r²SCAN+rVV10 gives the etch step (*Ge)(*GeH)2GeF + HCl(g) → (*Ge)(*GeH)GeClF + *GeH2 (HCl breaking the Ge-Ge chain bond) on H-terminated Ge(110) (one H per surface Ge atom) (computational cell spanning 1.36 nm² in the surface plane) a final-state length of the newly formed Ge–Cl bond of 2.19 Å and a final-state length of the newly formed Ge–H bond of 1.54 Å.